Calculated properties

tetragonal Ga1 Mn1 Sn1 in #107 by MACE-MPA-0 (machine-learned potential) (remark: not the ground state; doubtful: it relaxed to a cell whose proportions differ from the given one's by over 8%) => elastic stiffness coefficient c44 19.18 GPa, Poisson's ratio (Voigt–Reuss–Hill average) 0.372